Relaxed structures from a DFT study of the Ga vacancy at the P core of the 30° Shockley partial in GaP (F-43m)

They can include metastable forms and reference structures, such as a clean host or a free molecule. Learned potentials proposed many of the starting structures, and made any amorphous part.

The defect in the dipole's cell (Ga287P288, charge +1), relaxed in r2SCAN:
575
Lattice="20.6184 -18.908 0.9328 19.5518 18.908 -0.8187 0 0 15.4207" pbc="T T T"
P 12.019 9.053 -0.353
Ga 27.621 9.813 -0.266
P 16.531 5.898 -0.185
Ga 25.437 6.666 -0.191
P 18.745 9.037 -0.155
P 25.41 9.028 -0.191
Ga 14.265 9.829 -0.228
P 14.294 12.193 -0.197
Ga 23.282 3.527 -0.094
P 23.219 5.887 -0.144
Ga 18.765 6.677 -0.147
Ga 20.975 9.819 -0.145
P 20.988 12.183 -0.104
Ga 16.537 12.973 -0.121
Ga 23.211 12.963 -0.129
P 16.606 15.334 -0.034
P 23.286 15.328 -0.025
Ga 18.848 16.134 -0.005
Ga 25.824 -2.746 0.222
Ga 12.456 -2.787 0.299
P 30.429 -3.446 0.386
Ga 10.284 -6.009 0.531
Ga 30.411 -5.831 0.476
P 8.067 -6.749 0.584
P 10.228 -3.655 0.661
Ga 5.954 -2.79 0.726
Ga 32.699 -2.7 0.829
P 6.085 -0.414 0.876
Ga 3.861 0.412 0.968
P 39.655 -0.406 1.075
Ga 37.447 0.398 1.128
P 32.874 -0.355 1.235
P 4.076 2.772 1.164
Ga 6.327 3.566 1.2
P 6.386 5.919 1.318
Ga 33.164 3.601 1.447
P 33.198 5.952 1.484
Ga 8.642 6.67 1.478
Ga 10.897 9.865 1.55
P 10.898 2.675 1.561
P 30.953 2.884 1.613
P 13.137 5.867 1.639
Ga 28.756 6.715 1.617
P 28.741 9.063 1.642
Ga 11.223 0.35 1.694
Ga 13.182 3.495 1.701
P 26.555 5.895 1.727
Ga 15.387 6.662 1.727
P 15.38 9.029 1.712
Ga 24.307 9.807 1.747
P 17.713 2.746 1.824
P 24.4 2.743 1.836
Ga 19.941 3.529 1.841
Ga 26.611 3.532 1.777
P 19.881 5.888 1.788
Ga 22.107 6.669 1.784
P 22.083 9.031 1.779
Ga 17.62 9.814 1.769
P 17.642 12.179 1.808
P 24.31 12.176 1.785
Ga 19.873 12.967 1.83
P 28.887 -0.391 1.881
Ga 24.529 0.384 1.93
P 19.935 15.33 1.915
Ga 22.159 16.131 1.902
P 15.637 -0.406 1.999
P 22.314 -0.405 1.961
Ga 17.853 0.392 1.972
P 18.015 -16.141 2.128
Ga 20.236 -15.342 2.096
P 20.224 -3.544 2.093
Ga 15.778 -2.762 2.112
Ga 22.45 -2.761 2.099
P 20.296 -12.981 2.168
Ga 15.861 -12.185 2.227
Ga 22.525 -12.193 2.176
P 15.866 -9.828 2.248
P 22.548 -9.832 2.2
Ga 18.086 -9.045 2.202
Ga 24.783 -9.047 2.24
P 18.063 -6.686 2.18
P 24.776 -6.686 2.212
Ga 20.287 -5.902 2.164
P 13.569 -3.571 2.202
P 26.971 -3.534 2.192
Ga 29.206 -2.709 2.236
Ga 30.942 0.625 2.244
Ga 13.617 -5.934 2.26
Ga 27.014 -5.894 2.282
P 29.281 -9.859 2.382
Ga 11.42 -9.102 2.378
P 11.414 -6.752 2.414
P 31.537 -6.663 2.438
Ga 6.99 -6.014 2.538
P 9.169 -2.745 2.477
P 7.113 -3.633 2.603
Ga 33.791 -5.909 2.652
P 33.846 -3.547 2.738
Ga 36.113 -2.776 2.833
P 2.758 -0.406 2.876
Ga 0.547 0.407 2.924
Ga 6.866 0.519 2.856
P 36.345 -0.417 3.037
Ga 34.149 0.363 3.133
P 7.478 2.744 3.155
P 34.25 2.754 3.333
P 9.765 5.826 3.44
Ga 32.095 6.712 3.434
Ga 9.796 3.437 3.478
P 29.856 6.013 3.547
Ga 12.009 6.659 3.547
P 12.013 9.039 3.502
Ga 29.884 3.689 3.553
Ga 14.258 9.825 3.628
Ga 27.625 9.789 3.595
P 14.313 2.724 3.672
P 27.724 2.753 3.698
Ga 16.567 3.515 3.728
P 16.514 5.877 3.67
P 23.221 5.882 3.71
Ga 18.752 6.663 3.707
Ga 25.439 6.664 3.662
P 18.737 9.025 3.699
P 25.408 9.022 3.665
Ga 20.967 9.809 3.71
P 14.282 12.193 3.659
P 20.981 12.175 3.747
Ga 16.525 12.97 3.737
Ga 23.204 12.953 3.728
Ga 14.382 0.37 3.848
Ga 27.799 0.37 3.824
P 21.065 2.74 3.776
Ga 23.282 3.523 3.758
P 16.585 15.332 3.83
P 23.274 15.321 3.788
P 12.059 -0.438 3.866
P 18.991 -0.405 3.888
P 25.601 -0.406 3.897
Ga 21.201 0.384 3.879
Ga 18.823 16.132 3.854
P 21.337 -16.135 4.019
Ga 23.571 -15.335 4.029
P 16.888 -3.552 4.04
Ga 19.105 -2.762 4.011
Ga 16.904 -15.348 4.072
P 16.96 -12.984 4.139
P 23.64 -12.977 4.107
Ga 19.181 -12.194 4.103
P 19.196 -9.832 4.127
Ga 21.424 -9.047 4.123
P 21.407 -6.687 4.101
Ga 16.952 -5.909 4.109
Ga 23.639 -5.906 4.125
P 23.582 -3.549 4.05
Ga 12.391 -2.775 4.074
Ga 25.814 -2.756 4.085
Ga 25.878 -12.189 4.167
P 25.914 -9.826 4.183
Ga 14.757 -9.059 4.187
P 14.737 -6.702 4.173
P 28.172 -6.663 4.235
P 30.444 -3.443 4.237
P 12.545 -9.852 4.28
Ga 28.16 -9.04 4.283
Ga 10.255 -6 4.327
Ga 30.415 -5.83 4.328
P 10.168 -3.609 4.28
P 8.054 -6.767 4.461
Ga 5.949 -2.81 4.571
Ga 32.736 -2.732 4.672
Ga 31.01 0.621 4.727
P 6.083 -0.44 4.783
Ga 3.844 0.411 4.822
P 39.593 -0.406 4.943
Ga 37.386 0.399 5.009
P 4.073 2.768 5.021
P 33.063 -0.411 5.081
Ga 6.324 3.558 5.096
P 6.386 5.915 5.166
Ga 33.185 3.606 5.284
P 33.206 5.954 5.344
Ga 8.642 6.666 5.336
P 30.988 2.867 5.431
Ga 10.895 9.864 5.404
P 10.934 2.669 5.487
P 13.144 5.874 5.504
Ga 28.752 6.72 5.501
P 28.74 9.064 5.513
Ga 13.188 3.508 5.579
Ga 26.602 3.535 5.614
P 19.876 5.881 5.64
P 26.551 5.897 5.584
Ga 15.39 6.667 5.584
Ga 22.102 6.659 5.636
P 15.382 9.031 5.565
P 22.072 9.019 5.634
Ga 17.621 9.813 5.623
Ga 24.293 9.791 5.604
P 24.283 12.15 5.645
P 29.062 -0.342 5.726
P 17.71 2.741 5.671
P 24.393 2.742 5.692
Ga 19.939 3.522 5.691
P 17.642 12.176 5.659
Ga 19.872 12.965 5.683
Ga 22.162 16.13 5.746
P 15.61 -0.409 5.761
P 22.294 -0.408 5.829
Ga 17.835 0.385 5.77
Ga 24.499 0.383 5.81
P 19.936 15.328 5.757
Ga 15.74 -2.764 5.937
P 17.999 -16.14 5.987
Ga 20.222 -15.338 5.955
P 20.289 -12.978 6.025
Ga 22.518 -12.186 6.034
P 18.06 -6.686 6.042
Ga 20.284 -5.904 6.022
P 13.521 -3.568 5.999
P 20.22 -3.546 5.954
P 26.993 -3.517 6.044
Ga 22.445 -2.763 5.958
Ga 11.128 0.347 5.955
Ga 15.866 -12.182 6.082
P 15.866 -9.825 6.109
P 22.547 -9.825 6.055
Ga 18.086 -9.044 6.061
Ga 24.784 -9.04 6.099
P 24.782 -6.677 6.068
Ga 13.608 -5.93 6.093
Ga 27.023 -5.882 6.136
Ga 29.234 -2.677 6.085
P 29.281 -9.863 6.233
Ga 11.417 -9.098 6.211
P 11.406 -6.747 6.217
P 31.534 -6.664 6.294
Ga 6.943 -5.997 6.406
Ga 9.126 -2.891 6.38
Ga 33.786 -5.908 6.517
P 6.938 -3.644 6.49
P 33.834 -3.544 6.617
Ga 36.095 -2.764 6.701
P 2.73 -0.406 6.715
Ga 0.534 0.409 6.756
Ga 7.062 0.44 6.769
P 36.277 -0.4 6.935
P 9.129 -0.596 7.048
P 7.454 2.758 7.028
Ga 34.063 0.422 7.056
P 34.236 2.788 7.202
Ga 9.757 3.477 7.335
P 9.764 5.855 7.302
Ga 32.087 6.722 7.291
Ga 29.892 3.585 7.389
P 29.872 5.944 7.397
Ga 12.01 6.674 7.404
P 12.017 9.05 7.358
Ga 27.617 9.818 7.449
P 14.367 2.743 7.53
P 27.706 2.77 7.545
P 16.53 5.896 7.526
Ga 25.436 6.662 7.519
P 25.408 9.022 7.521
Ga 14.264 9.827 7.483
P 14.292 12.192 7.513
Ga 27.876 0.417 7.619
P 21.06 2.739 7.631
Ga 16.594 3.541 7.583
Ga 23.28 3.523 7.614
P 23.217 5.883 7.566
Ga 18.763 6.673 7.563
P 18.739 9.032 7.555
Ga 20.966 9.811 7.566
P 20.971 12.173 7.605
Ga 16.534 12.971 7.59
Ga 23.189 12.953 7.586
P 18.941 -0.401 7.734
P 25.661 -0.394 7.724
Ga 14.609 0.397 7.713
Ga 21.162 0.381 7.733
P 16.603 15.332 7.676
P 23.216 15.315 7.663
Ga 18.844 16.134 7.709
P 12.451 -0.445 7.755
P 21.332 -16.135 7.869
Ga 16.902 -15.343 7.936
Ga 23.565 -15.331 7.886
P 16.855 -3.542 7.883
P 23.588 -3.541 7.904
Ga 19.079 -2.757 7.859
Ga 25.822 -2.746 7.933
P 16.959 -12.979 7.998
P 23.639 -12.974 7.958
Ga 19.18 -12.191 7.963
Ga 25.881 -12.195 8.024
P 19.197 -9.83 7.985
P 25.914 -9.83 8.037
Ga 14.743 -9.049 8.042
Ga 21.425 -9.044 7.981
P 14.714 -6.688 8.026
P 21.41 -6.684 7.957
Ga 16.933 -5.902 7.963
Ga 23.642 -5.9 7.979
Ga 12.481 -2.807 7.964
P 12.523 -9.827 8.141
Ga 28.159 -9.043 8.136
P 28.169 -6.666 8.09
P 30.431 -3.446 8.097
Ga 10.309 -6.063 8.181
Ga 30.411 -5.832 8.186
P 10.338 -3.744 8.162
P 8.067 -6.746 8.304
Ga 5.86 -2.788 8.438
Ga 32.702 -2.7 8.54
P 5.899 -0.412 8.596
Ga 3.754 0.435 8.683
P 39.638 -0.406 8.802
Ga 37.435 0.398 8.847
P 32.878 -0.355 8.949
P 4.056 2.782 8.879
Ga 6.323 3.56 8.949
P 6.383 5.918 9.03
Ga 33.164 3.607 9.163
P 33.196 5.96 9.204
Ga 8.638 6.678 9.196
P 9.216 -0.599 9.317
P 10.987 2.709 9.305
P 30.954 2.884 9.326
Ga 28.755 6.725 9.33
Ga 10.897 9.869 9.261
Ga 13.217 3.542 9.419
P 13.164 5.901 9.354
P 26.556 5.899 9.439
Ga 15.404 6.684 9.44
P 15.39 9.045 9.424
P 28.741 9.074 9.357
P 17.722 2.749 9.532
P 24.399 2.745 9.546
Ga 19.946 3.531 9.549
Ga 26.611 3.535 9.488
P 19.884 5.889 9.498
Ga 22.108 6.669 9.494
P 22.081 9.029 9.489
Ga 17.627 9.824 9.481
Ga 24.301 9.808 9.457
P 17.644 12.185 9.52
P 24.299 12.167 9.492
Ga 19.874 12.97 9.544
P 28.889 -0.39 9.591
Ga 11.314 0.383 9.619
Ga 24.525 0.385 9.637
P 19.931 15.333 9.63
Ga 22.154 16.136 9.622
P 15.649 -0.398 9.689
P 22.309 -0.403 9.664
Ga 17.858 0.394 9.667
P 18.009 -16.141 9.84
Ga 20.227 -15.339 9.811
P 20.211 -3.541 9.801
Ga 15.767 -2.756 9.821
Ga 22.441 -2.759 9.807
P 20.293 -12.979 9.88
Ga 15.86 -12.179 9.939
Ga 22.521 -12.189 9.891
P 22.547 -9.829 9.911
Ga 18.082 -9.041 9.914
P 18.055 -6.681 9.891
P 24.775 -6.683 9.923
Ga 20.281 -5.9 9.874
P 13.562 -3.561 9.91
P 26.971 -3.533 9.901
Ga 29.206 -2.708 9.946
P 15.86 -9.821 9.961
Ga 24.782 -9.043 9.952
Ga 13.606 -5.92 9.968
Ga 27.013 -5.892 9.991
Ga 9.198 -2.881 10.042
Ga 30.944 0.625 9.956
P 29.28 -9.853 10.091
Ga 11.413 -9.068 10.098
P 11.397 -6.714 10.132
P 31.539 -6.66 10.148
Ga 6.958 -5.959 10.244
P 6.986 -3.606 10.299
Ga 33.793 -5.907 10.363
Ga 7.228 0.397 10.384
P 33.851 -3.546 10.451
Ga 36.119 -2.776 10.549
P 2.742 -0.404 10.614
Ga 0.542 0.408 10.654
P 36.348 -0.417 10.76
Ga 34.151 0.362 10.85
P 7.507 2.722 10.848
P 34.25 2.754 11.045
P 9.776 5.855 11.147
Ga 9.789 3.471 11.162
Ga 32.089 6.736 11.152
P 12.02 9.055 11.214
Ga 29.885 3.693 11.263
P 29.856 6.019 11.258
Ga 12.017 6.679 11.256
Ga 14.265 9.836 11.34
Ga 27.631 9.837 11.301
P 14.358 2.754 11.384
P 27.724 2.757 11.409
Ga 16.593 3.539 11.44
P 16.533 5.897 11.382
P 23.227 5.891 11.42
Ga 18.766 6.677 11.418
Ga 25.445 6.68 11.372
P 18.747 9.038 11.41
P 25.418 9.041 11.374
Ga 20.976 9.821 11.421
P 14.288 12.202 11.372
Ga 23.215 12.973 11.436
Ga 27.797 0.372 11.533
P 21.069 2.745 11.488
Ga 23.285 3.53 11.469
P 20.992 12.185 11.459
Ga 16.532 12.976 11.451
P 16.597 15.337 11.547
P 23.283 15.339 11.512
P 12.275 -0.412 11.63
P 18.996 -0.4 11.592
P 25.598 -0.404 11.605
Ga 14.496 0.404 11.585
Ga 21.204 0.387 11.585
Ga 18.84 16.134 11.577
P 21.333 -16.133 11.73
Ga 23.566 -15.331 11.744
Ga 19.096 -2.758 11.724
Ga 16.904 -15.347 11.785
P 16.96 -12.982 11.85
P 23.639 -12.972 11.819
Ga 19.181 -12.192 11.816
P 19.195 -9.83 11.838
Ga 21.423 -9.045 11.835
P 21.405 -6.685 11.81
Ga 16.943 -5.903 11.821
Ga 23.637 -5.903 11.835
P 16.876 -3.545 11.756
P 23.578 -3.546 11.758
Ga 12.431 -2.767 11.823
Ga 25.811 -2.754 11.794
Ga 25.879 -12.185 11.879
P 25.914 -9.822 11.892
Ga 14.751 -9.046 11.901
P 14.725 -6.69 11.886
P 28.172 -6.658 11.944
P 30.445 -3.441 11.947
P 12.532 -9.82 12.005
Ga 28.159 -9.034 11.992
Ga 30.416 -5.827 12.039
Ga 10.259 -5.876 12.051
P 10.219 -3.489 12.089
P 8.067 -6.712 12.155
Ga 5.955 -2.768 12.273
Ga 32.737 -2.731 12.382
P 6.222 -0.408 12.399
Ga 31.008 0.621 12.438
Ga 3.976 0.404 12.491
P 39.608 -0.405 12.677
Ga 37.398 0.399 12.733
P 4.094 2.768 12.716
P 33.061 -0.411 12.793
Ga 6.344 3.546 12.766
P 6.395 5.911 12.867
Ga 33.184 3.608 12.993
P 33.206 5.957 13.05
Ga 8.642 6.682 13.036
P 30.988 2.868 13.14
Ga 10.898 9.871 13.114
P 10.962 2.711 13.16
P 13.16 5.895 13.211
Ga 28.754 6.734 13.208
P 28.74 9.081 13.216
Ga 13.202 3.53 13.274
Ga 26.603 3.541 13.324
P 26.554 5.905 13.294
Ga 15.401 6.682 13.292
Ga 22.111 6.673 13.347
P 15.392 9.044 13.276
P 22.086 9.034 13.344
Ga 17.63 9.824 13.334
Ga 24.307 9.816 13.312
P 29.06 -0.341 13.436
P 17.723 2.75 13.387
P 24.394 2.747 13.403
Ga 19.949 3.533 13.405
P 19.886 5.892 13.353
P 17.655 12.186 13.372
P 24.311 12.179 13.351
Ga 19.887 12.975 13.395
P 15.676 -0.404 13.493
P 22.293 -0.404 13.541
Ga 11.156 0.375 13.55
Ga 17.879 0.394 13.496
Ga 24.498 0.386 13.52
P 19.967 15.338 13.482
Ga 22.205 16.136 13.469
P 18.002 -16.139 13.699
Ga 20.226 -15.34 13.668
P 20.292 -12.979 13.737
Ga 22.521 -12.186 13.746
P 18.06 -6.683 13.75
Ga 20.284 -5.901 13.732
P 20.22 -3.543 13.663
Ga 15.751 -2.76 13.676
Ga 22.446 -2.76 13.667
Ga 15.867 -12.179 13.792
P 15.866 -9.823 13.817
P 22.549 -9.825 13.767
Ga 18.086 -9.042 13.77
Ga 24.785 -9.039 13.809
P 24.782 -6.676 13.778
Ga 13.607 -5.919 13.816
Ga 27.023 -5.881 13.846
P 13.529 -3.565 13.759
P 26.992 -3.516 13.753
Ga 29.233 -2.677 13.794
P 29.282 -9.851 13.942
Ga 11.404 -9.041 13.937
P 11.381 -6.671 13.957
P 31.536 -6.659 14.006
Ga 6.971 -5.941 14.104
Ga 33.788 -5.904 14.228
P 7.008 -3.582 14.186
Ga 9.182 -2.706 14.155
P 33.836 -3.542 14.328
Ga 36.098 -2.764 14.413
P 2.83 -0.4 14.409
Ga 7.278 0.413 14.409
Ga 0.604 0.404 14.47
P 36.276 -0.4 14.648
P 7.463 2.763 14.712
P 9.369 -0.464 14.797
Ga 34.062 0.422 14.766
P 34.238 2.787 14.909
Ga 9.738 3.494 14.986
P 9.767 5.869 14.999
Ga 32.087 6.721 14.994
Ga 29.892 3.586 15.097
P 29.872 5.946 15.102
Ga 12.01 6.678 15.106
P 14.362 2.738 15.236
Ga 27.876 0.418 15.328
P 21.063 2.742 15.346
P 27.706 2.771 15.253
Ga 16.59 3.542 15.294
P 12.498 -0.451 15.385
P 25.66 -0.393 15.434
Ga 14.651 0.395 15.432
P 18.955 -0.399 15.464
Ga 21.173 0.383 15.454
P 21.351 -16.137 15.577
Ga 16.904 -15.344 15.645
Ga 23.585 -15.342 15.582
P 16.875 -3.545 15.605
P 23.59 -3.541 15.613
Ga 19.095 -2.756 15.577
P 16.961 -12.98 15.706
P 23.647 -12.981 15.667
Ga 19.182 -12.192 15.672
Ga 25.888 -12.2 15.722
P 19.2 -9.831 15.693
P 25.916 -9.833 15.746
Ga 21.427 -9.044 15.69
P 14.721 -6.693 15.738
P 21.412 -6.684 15.666
Ga 16.94 -5.905 15.676
Ga 23.644 -5.9 15.689
P 12.526 -9.828 15.839
Ga 14.748 -9.053 15.753
Ga 28.16 -9.042 15.847
P 28.169 -6.665 15.802
